| Crystal | Symmetry | Case | Functional | Remark | E_vac − E_CBM [eV] |
|---|---|---|---|---|---|
| GaAuBrI3 | P1 | two-dimensional structure, thickness 1 layer | HSE06+D3(BJ) | doubtful | 3.6 |
| AsP | R-3m | two-dimensional structure, thickness 1 layer | HSEsol | doubtful: this k-mesh is coarse for a metal | 3.6 |
| potassium hexafluoronickelate (110) | Fm-3m | slab thickness = 8.6 Å | DFT-HSE06 | - | 5.7 |
| La2OSe2 (110) | Cmc21 | slab thickness = 4.0 Å | DFT-PBEsol | - | 2.7 |
| Sr2Sb2Te | - | (101) slab, slab thickness of about 12 Å, indexed in the ordered cell, Sb atoms nearest the surface replaced with Bi | DFT-PBEsol | - | 2.5 |
| TlCO2H (001) | Pnna | slab thickness = 5.8 Å | DFT-HSE06 | - | 3.1 |
| plutonium tribromide | Cmcm | two-dimensional structure, thickness 1 layer | LDA+U | - | 5.2 |
| Cs3Cl2Br (10-10) | P-3m1 | slab thickness = 12.8 Å | DFT-r2SCAN | - | 1.3 |
| Li2HfCl6 | - | Br substituting for Cl in a sheet, 1 in 24 | DFT-r2SCAN | - | 3.8 |
| In2TeS4 | I4/m | (100) surface, 14.5 Å film | DFT-HSE06 | - | 4.4 |
| MoVF6 (10-10) | R-3 | slab thickness = 4.5 Å | DFT-HSE06 | - | 5.4 |
| Zn5S3Se2 | Imm2 | (100) surface, 7.7 Å film | DFT-HSE06 | - | 3.2 |
| strontium peroxide (100) | Immm | slab thickness = 18.9 Å | DFT-r2SCAN | - | 1.2 |
| Sr2FeReO6 | I4/m | (100) surface, 11.0 Å film | r2SCAN+rVV10 | doubtful | 3.9 |
| Cs2PdHgCl6 | I4/mmm | (100) surface, 7.4 Å film | DFT-PBEsol | - | 4.4 |
| Pb5SSe2Te2 | I4mm | (100) surface, 9.3 Å film | GAM | - | 3.5 |
| beta-TaNO (100) | P21/c | slab thickness = 4.9 Å | DFT-PBEsol | - | 5.5 |
| BaSrMgAs2 | Cmc21 | (100) surface, 9.0 Å film | DFT-r2SCAN | - | 2.6 |
| Cd2SnGeAs4 | I-42m | (100) surface, 14.7 Å film | GAM | - | 4.7 |
| VMnTlCl6 (11-20) | P312 | slab thickness = 12.6 Å | DFT-HSE06 | - | 5.0 |
| trirutile Bi2MgO6 (001) | - | slab thickness = 4.9 Å | HISS+SOC | - | 5.3 |
| ZnB2C8N8 | P-3m1 | sheet, 1 layer | r2SCAN+D3(BJ) | - | 4.4 |
| HgZn2S3 | P21 | (110) surface, 7.6 Å film | HISS | - | 3.7 |
| InAl3P3As | Cm | (010) surface, 6.0 Å film | DFT-HSE06 | - | 4.8 |
| MoSSe | Pmmn | sheet, 1 layer | r2SCAN+D3(BJ) | - | 4.2 |
| RhCsSe2 (11-20) | P-3m1 | slab thickness = 11.6 Å | r2SCAN+D3(BJ)-ATM | - | 2.5 |
| hafnium disulphide | R-3m | two-dimensional structure, number of layers: 3 | r2SCAN+D3(BJ) | - | 5.2 |
| RbUAuSe3 | Cmcm | (110) surface, 4.0 Å film | DFT-PBEsol | - | 3.5 |
| HgP2 (100) | Pna21 | slab thickness = 19.6 Å | DFT-r2SCAN | - | 3.5 |
| AuSrP (11-20) | P-6m2 | slab thickness = 4.3 Å | DFT-PBEsol | - | 2.8 |
| ZnPbSeTe | - | two-dimensional structure | HISS | doubtful | 4.2 |
| Cd3SeTe2 | Cc | (010) surface, 6.7 Å film | DFT-PBEsol | - | 3.9 |